Calculated properties

amorphous Si3N4 with 4.3×10¹⁴ cm⁻² NH2 and 4.3×10¹⁴ cm⁻² NH, H2 adsorbed on a full inhibitor layer of butanoic acid (bound by nPrCOOH + NH2* → C4H7O2* + NH3; 4.3 per nm²), 10 Pa gas pressure, 1.16 nm² cell by transition-state theory on rev-vdW-DF2//r2SCAN+rVV10 (remark: r2SCAN+rVV10 missed its lab check on layers' densities and losses; one patch of a glass that a learned potential made; the slab has a lower form) -> log10 of the fractional coverage of physisorbed or chemisorbed intact molecules in equilibrium with the gas at 250 °C, not counting reactions -7.4
Cu(111) (clean surface), HfCl4 adsorbed on a full inhibitor layer of pyrrole (bound by pyrrole → C4H4N* + ½ H2; 4.0 per nm²), less one molecule per cell,, 10 Pa gas pressure, 1.48 nm² cell by transition-state theory on optB88-vdW//r2SCAN+rVV10 (remark: not checked against measurements; the inhibitors move aside, over an unknown barrier; with estimated vibrations) -> log10 of the fractional coverage of physisorbed or chemisorbed intact molecules in equilibrium with the gas at 250 °C, not counting reactions 0.0
W(110) (clean surface), bis(cyclopentadienyl)dihydridomolybdenum adsorbed on a full inhibitor layer of aniline (bound by aniline → C6H6N* + ½ H2; 2.0 per nm²), 10 Pa gas pressure, 1.48 nm² cell by transition-state theory on rev-vdW-DF2//r2SCAN+rVV10 (remark: not checked against measurements; with estimated vibrations) -> log10 of the fractional coverage of physisorbed or chemisorbed intact molecules in equilibrium with the gas at 250 °C, not counting reactions -1.9
bare TiN(100), bis(tert-butylimido)bis(dimethylamido)molybdenum adsorbed on a full inhibitor layer of pyridine (bound by pyridine → C5H4N* + ½ H2; 4.5 per nm²), less one molecule per cell,, 1.78 nm² cell, gas at 10 Pa by transition-state theory on r2SCAN+rVV10 (remark: not checked against measurements; with estimated vibrations) -> log10 of the fractional coverage of physisorbed or chemisorbed intact molecules in equilibrium with the gas at 250 °C, not counting reactions -9.6
methyl-terminated amorphous SiO2 with residual OH (2.8 Si-CH3 and 1.4 OH per nm²), a model of SiOCH, octylphosphonic acid adsorbed, 10 Pa gas pressure, 2.90 nm² cell by transition-state theory on ωB97M-V//r2SCAN+rVV10 (remark: not checked against measurements; one patch of a glass that a learned potential made; the slab may have a lower form) -> log10 of the fractional coverage of physisorbed or chemisorbed intact molecules in equilibrium with the gas at 250 °C, not counting reactions -2.9
a-Al2O3 with an OH site density of 7.2 sites/nm², MoO2Cl2 adsorbed on a full inhibitor layer of benzotriazole (bound by benzotriazole + OH* → C6H4N3* + H2O; 3.6 per nm²), 10 Pa gas pressure, 1.11 nm² cell by transition-state theory on HSE06-D3(BJ)//r2SCAN+rVV10 (remark: not checked against measurements; one patch of a glass that a learned potential made; the slab has a lower form; with estimated vibrations) -> log10 of the fractional coverage of physisorbed or chemisorbed intact molecules in equilibrium with the gas at 400 °C, not counting reactions -8.9
a-TiO2 with an OH site density of 4.1 sites/nm², MoO2Cl2 adsorbed on a full inhibitor layer of bis(dimethylamino)dimethylsilane (bound by SiMe2(NMe2)2 + H* → SiC4H12N* + C2H7N; 2.0 per nm²), less one molecule per cell,, 10 Pa gas pressure, 1.46 nm² cell by transition-state theory on rev-vdW-DF2//r2SCAN+rVV10 (remark: not checked against measurements; one patch of a glass that a learned potential made; with estimated vibrations) -> log10 of the fractional coverage of physisorbed or chemisorbed intact molecules in equilibrium with the gas at 400 °C, not counting reactions -7.1
bare Ru(0001), 1,3-dimethylimidazol-2-ylidene adsorbed, 1.01 nm² cell, gas at 10 Pa by transition-state theory on rev-vdW-DF2//r2SCAN+rVV10 (remark: this method missed its lab check on desorption) -> log10 of the fractional coverage of physisorbed or chemisorbed intact molecules in equilibrium with the gas at 250 °C, not counting reactions 0.0
Co(0001) (clean surface), tricarbonyl(trimethylenemethane)ruthenium adsorbed on a full inhibitor layer of 3-hexyne (bound by hexyne → C6H9* + ½ H2; 3.4 per nm²), 10 Pa gas pressure, 1.47 nm² cell by transition-state theory on rev-vdW-DF2//r2SCAN+rVV10 (remark: not checked against measurements; with estimated vibrations) -> log10 of the fractional coverage of physisorbed or chemisorbed intact molecules in equilibrium with the gas at 250 °C, not counting reactions -10.5
amorphous MoO3 with 4.1 OH per nm² (a model of molybdenum's native oxide), MoF6 adsorbed, 1.46 nm² cell, gas at 10 Pa by transition-state theory on HSE06-D3(BJ)//r2SCAN+rVV10 (remark: not checked against measurements; one patch of a glass that a learned potential made) -> log10 of the fractional coverage of physisorbed or chemisorbed intact molecules in equilibrium with the gas at 250 °C, not counting reactions -13.9
a-HfO2 with an OH site density of 6.7 sites/nm², phenylphosphonic acid adsorbed, 10 Pa gas pressure, 1.19 nm² cell by transition-state theory on HSE06-D3(BJ)//r2SCAN+rVV10 (remark: not checked against measurements; one patch of a glass that a learned potential made) -> log10 of the fractional coverage of physisorbed or chemisorbed intact molecules in equilibrium with the gas at 250 °C, not counting reactions 0.0
amorphous Ta2O5 with 4.7 OH per nm², tetrakis(dimethylamido)hafnium adsorbed on a full inhibitor layer of butanethiol (bound by BuSH + OH* → C4H9S* + H2O; 3.1 per nm²), 1.27 nm² cell, gas at 10 Pa by transition-state theory on ωB97M-V//r2SCAN+rVV10 (remark: not checked against measurements; one patch of a glass that a learned potential made; the slab has a lower form; with estimated vibrations) -> log10 of the fractional coverage of physisorbed or chemisorbed intact molecules in equilibrium with the gas at 250 °C, not counting reactions -4.4
model native oxide of Cu: Cu2O(100), bridging OH coverage 5.6 per nm², WCl5 adsorbed, 10 Pa gas pressure, 1.43 nm² cell by transition-state theory on optB88-vdW//r2SCAN+rVV10 (remark: not checked against measurements; a lower, reacted state exists; an electron probably moves on adsorption; includes a rearrangement of the surface) -> log10 of the fractional coverage of physisorbed or chemisorbed intact molecules in equilibrium with the gas at 250 °C, not counting reactions 0.0
Mo(110) (clean surface), H2O adsorbed on a full inhibitor layer of acetic acid (bound by AcOH → C2H3O* + O* + ½ H2; 3.9 per nm²), 10 Pa gas pressure, 1.54 nm² cell by transition-state theory on optB88-vdW//r2SCAN+rVV10 (remark: r2SCAN+rVV10 missed its lab check on layers' densities and losses) -> log10 of the fractional coverage of physisorbed or chemisorbed intact molecules in equilibrium with the gas at 250 °C, not counting reactions -6.6
wurtzite-type CoO(0001) surface with a bridging OH coverage of 5.7 nm⁻² (model of the native oxide of Co), MoCl5 adsorbed on a full inhibitor layer of acetylacetone (enol) (bound by Hacac + OH* → C5H7O2* + H2O; 2.8 per nm²), 10 Pa gas pressure, 1.40 nm² cell by transition-state theory on HSE06-D3(BJ)//r2SCAN+rVV10 (remark: not checked against measurements; a surface atom is drawn up, over an unknown barrier; with estimated vibrations) -> log10 of the fractional coverage of physisorbed or chemisorbed intact molecules in equilibrium with the gas at 400 °C, not counting reactions 0.0
Si(100)-(2×1), with one H on each dimer atom, carrying the product of Si-H* + RuCpEt(CO)2 → Si-RuEt(CO)2* + CpH, H2 adsorbed, 10 Pa gas pressure, 1.18 nm² cell by transition-state theory on optB88-vdW//r2SCAN+rVV10 (remark: not checked against measurements; includes a rearrangement of the surface) -> log10 of the fractional coverage of physisorbed or chemisorbed intact molecules in equilibrium with the gas at 250 °C, not counting reactions -4.2